DFT results

Q: What does PBEsol give for ilmenite-type MgGeO3 in R-3 (at 12 GPa)?
A: The elastic stiffness constant C13 is 134.0 GPa, the elastic stiffness constant C33 is 347.6 GPa, the elastic stiffness constant C44 is 108.1 GPa, the isotropic Poisson ratio (VRH) is 0.286, the aggregate compressional wave velocity V_P is 8.573 km/s and the polycrystalline transverse sound velocity is 4.690 km/s.
In experiments on MgGeO3 (ilmenite structure, R-3) at ambient pressure, the longitudinal speed of sound is 7.97 km/s (polycrystal) and the transverse speed of sound is 4.21 km/s (polycrystal).

Task: estimate the PBEsol+D3(BJ) result for NaAlSi in F-43m.
Answer: enthalpy of formation 0.07 eV per atom

Task: estimate the PBEsol result for VTiSi4 in F222 (remark: without LO-TO splitting).
Answer: highest optical phonon frequency at Γ 470 cm^-1

Task: estimate the PBEsol result for rocksalt hafnium carbide in Fm-3m.
Answer: enthalpy of formation -1.02 eV per atom
As measured, it has a formation enthalpy of -230.3 kJ/mol (B1, 298 K).